DFT results

Formula, Space group, System, Method, Result
BeCu2SnTe4, #82, -1.6% uniaxial strain along [100], r²SCAN, lowest zone-center optical phonon frequency (negative if imaginary) 59.24 cm^-1
Co3GeAl2, #123, -, HSE06, lowest zone-center optical phonon frequency (negative if imaginary) 109.8 cm^-1
Ti2GaSn, #119, -, HSE06, lowest zone-center optical phonon frequency (negative if imaginary) 137.7 cm^-1
MoSi2-type Zr2Pd, -, -, vdW-DF-cx, lowest zone-center optical phonon frequency (negative if imaginary) 127.8 cm^-1
Sr2HfSe4, #139, -, PBEsol, lowest zone-center optical phonon frequency (negative if imaginary) -50.39 cm^-1
Co4Ni, #71, +1.2% biaxial strain in the (100) plane, PBEsol, lowest zone-center optical phonon frequency (negative if imaginary) 118.9 cm^-1
In5PAs2Sb2, #44, +1.2% shear strain between [100] and [001], r²SCAN, lowest zone-center optical phonon frequency (negative if imaginary) 40.11 cm^-1
InAlTe2, I4/mcm, -, PET-OMat-S (machine-learned potential), lowest zone-center optical phonon frequency (negative if imaginary) -25.82 cm^-1
Mg2Si2PSbAs2, #5, +1.5% biaxial strain in the (001) plane, PBEsol, lowest zone-center optical phonon frequency (negative if imaginary) 68.64 cm^-1
tetragonal PtS, -, -, r²SCAN, lowest zone-center optical phonon frequency (negative if imaginary) 108.8 cm^-1
Y2SbSe, R-3m, on the lattice of Sc2SbSe, PBEsol, lowest zone-center optical phonon frequency (negative if imaginary) 169.7 cm^-1
Hf4RhGa, #123, -, PET-MAD-S 1.6 (machine-learned potential), lowest zone-center optical phonon frequency (negative if imaginary) 59.52 cm^-1
KZn4P2As, #123, -, PBEsol+SOC, lowest zone-center optical phonon frequency (negative if imaginary) -41.41 cm^-1
MoSi2-type Ti2Pd, -, +1.5% biaxial strain in the (110) plane, HSE06, lowest zone-center optical phonon frequency (negative if imaginary) 137.6 cm^-1
CaZnOS, #186, -, HSE06, lowest zone-center optical phonon frequency (negative if imaginary) 68.15 cm^-1
Rb2SCl6, Fm-3m, -0.5% uniaxial strain along [111], r²SCAN, lowest zone-center optical phonon frequency (negative if imaginary) 52.88 cm^-1; ⟨ε_∞⟩ 3.463; n_∞ (orientational average) 1.861; signed birefringence (n_ε − n_ω) 0.005